Calculated properties

1. F/NH-terminated amorphous Si3N4 (4.3 F nm⁻², 4.3 NH nm⁻²), reaction Mo(CO)6 → Mo(CO)5* + CO, cell footprint 1.16 nm², gas pressure set to 10 Pa: transition-state theory on ωB97M-V//r²SCAN+rVV10 (remark: r2SCAN+rVV10 missed its lab check on sticking probabilities; its edge-sharing tetrahedra may be unusually reactive; one patch of a glass that a learned potential made; the slab has a lower form) log10(r_net / s⁻¹) per site at 150 °C, competing reactions neglected -8.1, log10(r_net / s⁻¹) per site at 250 °C, competing reactions neglected -6.5, log10(r_net / s⁻¹) per site at 350 °C, competing reactions neglected -5.4, log10(r_net / s⁻¹) per site at 450 °C, competing reactions neglected -4.6
2. amorphous HfO2 with 6.7 OH per nm², reaction [C4H9S]* + HfCp2Me2 → Me* + [C4H9S]Hf(C5H5)2Me (HfCp2Me2 = bis(cyclopentadienyl)dimethylhafnium) at a full inhibitor layer of butanethiol (bound by BuSH + OH* → C4H9S* + H2O; 3.3 per nm²), less one molecule per cell,, 1.19 nm² cell, gas at 10 Pa: transition-state theory on r²SCAN+rVV10 (remark: not checked against measurements; an unconfirmed saddle; one patch of a glass that a learned potential made; with estimated vibrations) log10(r_net / s⁻¹) per site at 150 °C, competing reactions neglected -13.3, log10(r_net / s⁻¹) per site at 250 °C, competing reactions neglected -9.9, log10(r_net / s⁻¹) per site at 350 °C, competing reactions neglected -7.6
3. Cu(111) (clean surface), reaction [C5H4N]* + RuCp2 → C5H5* + [C5H4N]Ru(C5H5)* (RuCp2 = bis(cyclopentadienyl)ruthenium) at a full inhibitor layer of pyridine (bound by pyridine → C5H4N* + ½ H2; 4.7 per nm²), cell footprint 1.48 nm², gas pressure set to 10 Pa: transition-state theory on r²SCAN+rVV10 (remark: not checked against measurements; from a constrained structure, not a true saddle; the final products' energy is unknown; with estimated vibrations) log10(r_net / s⁻¹) per site at 150 °C, competing reactions neglected -70.8, log10(r_net / s⁻¹) per site at 250 °C, competing reactions neglected -57.2, log10(r_net / s⁻¹) per site at 350 °C, competing reactions neglected -47.9
4. OH-terminated amorphous SiO2 (4.1 OH nm⁻²), reaction O-H* + RuO4 → O-RuO3(OH)* at a full inhibitor layer of CF3COOH (bound by CF3COOH + OH* → C2O2F3* + H2O; 3.4 per nm²), cell footprint 1.45 nm², gas pressure set to 10 Pa: transition-state theory on rev-vdW-DF2//r²SCAN+rVV10 (remark: not checked against measurements; one patch of a glass that a learned potential made; the product can fall back, so it assumes a further step that takes 1 s; the slab has a lower form; with estimated vibrations) log10(r_net / s⁻¹) per site at 150 °C, competing reactions neglected -31.1, log10(r_net / s⁻¹) per site at 250 °C, competing reactions neglected -27.5, log10(r_net / s⁻¹) per site at 350 °C, competing reactions neglected -25.0
5. W(110) (clean surface), reaction Ru(EtCp)2 → C14H17Ru* + H* (by C-H scission; Ru(EtCp)2 = bis(ethylcyclopentadienyl)ruthenium) at a full inhibitor layer of ethanol (bound by EtOH → C2H5O* + ½ H2; 6.7 per nm²), cell footprint 1.48 nm², gas pressure set to 10 Pa: transition-state theory on optB88-vdW//r²SCAN+rVV10 (remark: not checked against measurements; an unconfirmed saddle; assumes that the H is carried off; with estimated vibrations) log10(r_net / s⁻¹) per site at 150 °C, competing reactions neglected -16.7, log10(r_net / s⁻¹) per site at 250 °C, competing reactions neglected -13.8, log10(r_net / s⁻¹) per site at 350 °C, competing reactions neglected -11.9
6. OH-terminated amorphous Ta2O5 (4.7 OH nm⁻²), reaction [C2H3O2]H* + Hf(NMe2)4 → [C2H3O2]Hf(NMe2)3* + HNMe2 (Hf(NMe2)4 = tetrakis(dimethylamido)hafnium) at a full inhibitor layer of acetic acid (bound by AcOH + OH* → C2H3O2* + H2O; 3.9 per nm²), less one molecule per cell,, cell footprint 1.27 nm², gas pressure set to 10 Pa: transition-state theory on r²SCAN+rVV10 (remark: not checked against measurements; one patch of a glass that a learned potential made; the slab has a lower form; with estimated vibrations) log10(r_net / s⁻¹) per site at 150 °C, competing reactions neglected 4.0, log10(r_net / s⁻¹) per site at 250 °C, competing reactions neglected 2.4, log10(r_net / s⁻¹) per site at 350 °C, competing reactions neglected 1.0
7. Si(100)-2×1:H, with a single H on every dimer atom, reaction Si-H* + Ru(chd)(CO)3 → Si-Ru(CO)3(chd·H)* (Ru(chd)(CO)3 = tricarbonyl(1,3-cyclohexadiene)ruthenium), cell footprint 1.18 nm², gas pressure set to 10 Pa: transition-state theory on rev-vdW-DF2//r²SCAN+rVV10 (remark: this method missed its lab check on sticking probabilities; the product can fall back, so it assumes a further step that takes 1 s; the saddle may be that of another motion; with estimated vibrations) log10(r_net / s⁻¹) per site at 150 °C, competing reactions neglected -12.0, log10(r_net / s⁻¹) per site at 250 °C, competing reactions neglected -12.3, log10(r_net / s⁻¹) per site at 350 °C, competing reactions neglected -12.4, log10(r_net / s⁻¹) per site at 450 °C, competing reactions neglected -12.5
8. Ru(0001) (clean surface), reaction Ru(EtCp)(NC4H4) → C11H12NRu* + H* (by C-H scission; Ru(EtCp)(NC4H4) = (ethylcyclopentadienyl)(pyrrolyl)ruthenium) at a full inhibitor layer of butanethiol (bound by BuSH → C4H9S* + ½ H2; 5.7 per nm²), cell footprint 1.57 nm², gas pressure set to 10 Pa: transition-state theory on optB88-vdW//r²SCAN+rVV10 (remark: not checked against measurements; from a constrained structure, not a true saddle; the final products' energy is unknown; the inhibitors move aside, over an unknown barrier; with estimated vibrations) log10(r_net / s⁻¹) per site at 150 °C, competing reactions neglected -61.3, log10(r_net / s⁻¹) per site at 250 °C, competing reactions neglected -49.9, log10(r_net / s⁻¹) per site at 350 °C, competing reactions neglected -42.1
9. bare TiN(100), reaction SiMe3(NHSiMe3) → SiMe3* + NHSiMe3* (SiMe3(NHSiMe3) = hexamethyldisilazane), 1.16 nm² cell, gas at 10 Pa: transition-state theory on r²SCAN+rVV10 (remark: this method missed its lab check on sticking probabilities; crowded by its periodic images; the product can fall back, so it assumes a further step that takes 1 s) log10(r_net / s⁻¹) per site at 150 °C, competing reactions neglected -7.8, log10(r_net / s⁻¹) per site at 250 °C, competing reactions neglected -7.0, log10(r_net / s⁻¹) per site at 350 °C, competing reactions neglected -7.1, log10(r_net / s⁻¹) per site at 450 °C, competing reactions neglected -7.9
10. amorphous Al2O3 with 7.2 OH per nm², reaction [C4H10O3P]* + Ru(tmm)(CO)3 → [C4H10O3P]Ru(tmm)(CO)2* + CO (Ru(tmm)(CO)3 = tricarbonyl(trimethylenemethane)ruthenium) at a full inhibitor layer of butylphosphonic acid (bound by BuPO3H2 + OH* → PC4H10O3* + H2O; 5.4 per nm²), 1.11 nm² cell, gas at 10 Pa: transition-state theory on optB88-vdW//r²SCAN+rVV10 (remark: not checked against measurements; from a constrained structure, not a true saddle; one patch of a glass that a learned potential made; the final products' energy is unknown; the reference layer relaxed to a lower form; the slab has a lower form; with estimated vibrations) log10(r_net / s⁻¹) per site at 150 °C, competing reactions neglected -39.0, log10(r_net / s⁻¹) per site at 250 °C, competing reactions neglected -31.9, log10(r_net / s⁻¹) per site at 350 °C, competing reactions neglected -27.0
11. Mo(110) (clean surface), reaction Mo(NMe2)4 → Mo(NMe2)3* + NMe2* (Mo(NMe2)4 = tetrakis(dimethylamido)molybdenum) at a full inhibitor layer of acetic acid (bound by AcOH → C2H3O* + O* + ½ H2; 3.9 per nm²), cell footprint 1.54 nm², gas pressure set to 10 Pa: transition-state theory on rev-vdW-DF2//r²SCAN+rVV10 (remark: not checked against measurements; from a constrained structure, not a true saddle; the adsorbed precursor is ionized, so this holds only at about one per cell; the inhibitors move aside, over an unknown barrier; the product can fall back, so it assumes a further step that takes 1 s; the top may be a constrained point on the way into the layer; with estimated vibrations) log10(r_net / s⁻¹) per site at 150 °C, competing reactions neglected -15.7, log10(r_net / s⁻¹) per site at 250 °C, competing reactions neglected -16.1, log10(r_net / s⁻¹) per site at 350 °C, competing reactions neglected -16.2
12. OH-terminated amorphous TiO2 (4.1 OH nm⁻²), reaction OH* + aniline → NHPh* + H2O, cell footprint 1.46 nm², gas pressure set to 10 Pa: transition-state theory on rev-vdW-DF2//r²SCAN+rVV10 (remark: this method missed its lab check on sticking probabilities; one patch of a glass that a learned potential made) log10(r_net / s⁻¹) per site at 150 °C, competing reactions neglected -0.1, log10(r_net / s⁻¹) per site at 250 °C, competing reactions neglected -0.3, log10(r_net / s⁻¹) per site at 350 °C, competing reactions neglected -0.4, log10(r_net / s⁻¹) per site at 450 °C, competing reactions neglected -0.5